Pb2Sn2MgCdTe6 in C2 | optB88-vdW | mean density of states in a window of roughly ±0.4 eV centred on E$_{F}$: 0.139 states/eV per atom
Al$_{4}$CrPt$_{2}$ in R$\bar{3}$m, rhombohedral | PBEsol+SOC | mean density of states in a window of roughly ±0.4 eV centred on E$_{F}$: 0.230 states/eV per atom | maximum spin magnetic moment on a single atom: 2.816 μB | maximum magnitude of the site-projected orbital moment: 0.035 μB
NbSn3S3Se5 in P3m1, at 1 GPa | r2SCAN+D3(BJ) | mean density of states in a window of roughly ±0.4 eV centred on E$_{F}$: 0.364 states/eV per atom
TiNbCo2Cu in P42/mnm | r2SCAN+rVV10 | mean density of states in a window of roughly ±0.4 eV centred on E$_{F}$: 0.775 states/eV per atom
Nb$_{3}$S$_{7}$TeW in Pm, monoclinic, under 4.5 GPa | HSE06 | mean density of states in a window of roughly ±0.4 eV centred on E$_{F}$: 0.389 states/eV per atom
GaMnMo$_{4}$Se$_{8}$ in F$\bar{4}$3m, cubic, -3% (111) biaxial strain, out-of-plane dimension fixed | BEEF-vdW | mean density of states in a window of roughly ±0.4 eV centred on E$_{F}$: 0.401 states/eV per atom | spin polarisation near the Fermi level: -67.23 % | maximum spin magnetic moment on a single atom: 2.472 μB
LiZrPdIn in P-43m | PBEsol | mean density of states in a window of roughly ±0.4 eV centred on E$_{F}$: 0.310 states/eV per atom
Mo$_{2}$PdPt$_{7}$W$_{2}$ in Pmm2, orthorhombic, biaxial ε$_{∥}$ = +1.5%, (001) plane | PBEsol | mean density of states in a window of roughly ±0.4 eV centred on E$_{F}$: 0.567 states/eV per atom | strain energy E$_{s}$: 12.33 meV per atom | half-trace of the in-plane stress tensor (compression negative): 8.697 GPa
Hf$_{2}$Si$_{4}$Ta$_{3}$ in P2$_{1}$/c, monoclinic | optB88-vdW | mean density of states in a window of roughly ±0.4 eV centred on E$_{F}$: 0.342 states/eV per atom
AgAuCu$_{4}$ in C2/m, monoclinic, under uniaxial strain of -1.5% in the [010] direction | PBEsol | mean density of states in a window of roughly ±0.4 eV centred on E$_{F}$: 0.282 states/eV per atom | strain energy E$_{s}$: 0.566 meV per atom | longitudinal stress in uniaxial tension (+) or compression (−): -0.838 GPa
Mn$_{3}$P in I$\bar{4}$, tetragonal | BEEF-vdW (remark: doubtful) | mean density of states in a window of roughly ±0.4 eV centred on E$_{F}$: 1.112 states/eV per atom | spin polarisation near the Fermi level: -5.98 % | maximum spin magnetic moment on a single atom: 1.146 μB
AlIr$_{3}$Pd$_{3}$Pt in C2/c, monoclinic | r²SCAN | mean density of states in a window of roughly ±0.4 eV centred on E$_{F}$: 0.936 states/eV per atom | Voigt–Reuss–Hill shear modulus: 103.0 GPa | VRH-averaged elastic modulus E: 272.8 GPa | Poisson's ratio ν$_{H}$ in the Hill approximation: 0.324 | longitudinal wave velocity of the polycrystalline aggregate: 4.959 km/s | transverse sound velocity v$_{t}$ of the polycrystalline aggregate: 2.531 km/s
ordered Ga$_{0.625}$Al$_{0.375}$Bi in Amm2, orthorhombic, at the lattice parameters of Ga$_{5}$Al$_{3}$Sb$_{8}$ | PBEsol | mean density of states in a window of roughly ±0.4 eV centred on E$_{F}$: 0.063 states/eV per atom
ordered ZrIn$_{0.5}$Al$_{0.25}$Ga$_{0.25}$ in Cmmm, orthorhombic, biaxial ε$_{∥}$ = +1%, (001) plane | r2SCAN-L | mean density of states in a window of roughly ±0.4 eV centred on E$_{F}$: 0.659 states/eV per atom
Mo$_{2}$NbS$_{8}$Sn in Amm2, orthorhombic | r2SCAN+D3(BJ) | mean density of states in a window of roughly ±0.4 eV centred on E$_{F}$: 0.396 states/eV per atom
CoF$_{2}$Hg in R$\bar{3}$m, rhombohedral, noncoplanar tetrahedral spin state | PBEsol | mean density of states in a window of roughly ±0.4 eV centred on E$_{F}$: 0.764 states/eV per atom | maximum spin magnetic moment on a single atom: 2.474 μB | E − E(parallel-spin start): 103.2 meV per Co atom
marcasite cobalt pernitride | BLYP | mean density of states in a window of roughly ±0.4 eV centred on E$_{F}$: 0.427 states/eV per atom | spin polarisation near the Fermi level: -16.67 % | maximum spin magnetic moment on a single atom: 0.465 μB
S$_{2}$Se$_{2}$Te$_{2}$Zr$_{3}$ in P3m1, trigonal, P3m1 ordering, 17% unlike pairs | TM | mean density of states in a window of roughly ±0.4 eV centred on E$_{F}$: 0.293 states/eV per atom
Cu6Hf2ZrAs6 in P-31m | r²SCAN | mean density of states in a window of roughly ±0.4 eV centred on E$_{F}$: 0.171 states/eV per atom
Pb$_{9}$Si$_{5}$Sn$_{2}$ in R3m, rhombohedral | PBEsol (remark: doubtful) | mean density of states in a window of roughly ±0.4 eV centred on E$_{F}$: 0.480 states/eV per atom
CZTS in Aem2, orthorhombic | r²SCAN | mean density of states in a window of roughly ±0.4 eV centred on E$_{F}$: 0.210 states/eV per atom | configurational energy (I$\bar{4}$2m ordering taken as zero): 82.42 meV per atom
Ag$_{14}$CoIr in Cmmm, orthorhombic | LDA | mean density of states in a window of roughly ±0.4 eV centred on E$_{F}$: 0.584 states/eV per atom | spin polarisation near the Fermi level: -41.03 % | maximum spin magnetic moment on a single atom: 1.553 μB
Mo$_{3}$N$_{6}$V$_{2}$Zr in P3m1, trigonal | vdW-DF2 | mean density of states in a window of roughly ±0.4 eV centred on E$_{F}$: 0.535 states/eV per atom
Mg3LuTi2N3O3 in C2/m | r²SCAN | mean density of states in a window of roughly ±0.4 eV centred on E$_{F}$: 0.297 states/eV per atom | Voigt–Reuss–Hill shear modulus: 145.8 GPa | VRH-averaged elastic modulus E: 351.2 GPa | Poisson's ratio ν$_{H}$ in the Hill approximation: 0.204 | longitudinal wave velocity of the polycrystalline aggregate: 8.191 km/s | transverse sound velocity v$_{t}$ of the polycrystalline aggregate: 4.993 km/s
In$_{5}$Te$_{6}$ in C2/m, monoclinic | optB88-vdW | mean density of states in a window of roughly ±0.4 eV centred on E$_{F}$: 0.306 states/eV per atom
Al$_{2}$CuNiRu$_{2}$ in P4mm, tetragonal, under uniaxial strain of -0.5% in the [100] direction | r²SCAN | mean density of states in a window of roughly ±0.4 eV centred on E$_{F}$: 0.817 states/eV per atom | strain energy E$_{s}$: 0.143 meV per atom | longitudinal stress in uniaxial tension (+) or compression (−): -0.755 GPa
HfSSe$_{2}$TaTe in Pm, monoclinic, biaxial ε$_{∥}$ = +1.2%, (001) plane | HSE12 | mean density of states in a window of roughly ±0.4 eV centred on E$_{F}$: 0.345 states/eV per atom
BaGd$_{2}$Se$_{3}$ in C2/m, monoclinic, biaxial ε$_{∥}$ = -0.8%, (100) plane | r²SCAN | mean density of states in a window of roughly ±0.4 eV centred on E$_{F}$: 0.534 states/eV per atom | maximum spin magnetic moment on a single atom: 7.126 μB | strain energy E$_{s}$: 1.103 meV per atom | half-trace of the in-plane stress tensor (compression negative): -0.803 GPa
CoPt$_{3}$Si$_{8}$Ti$_{2}$W$_{2}$ in C2/m, monoclinic | r²SCAN | mean density of states in a window of roughly ±0.4 eV centred on E$_{F}$: 0.425 states/eV per atom
cobalt digermanide in Cmce, orthorhombic, under uniaxial strain of +2% in the [100] direction | optB88-vdW | mean density of states in a window of roughly ±0.4 eV centred on E$_{F}$: 0.466 states/eV per atom
C$_{8}$MoNb$_{4}$Si$_{3}$ in P3m1, trigonal, biaxial ε$_{∥}$ = -1.6%, (0001) plane | SOGGA | mean density of states in a window of roughly ±0.4 eV centred on E$_{F}$: 0.463 states/eV per atom
S$_{3}$V in P$\bar{1}$, triclinic | BEEF-vdW | mean density of states in a window of roughly ±0.4 eV centred on E$_{F}$: 0.286 states/eV per atom | maximum spin magnetic moment on a single atom: 1.011 μB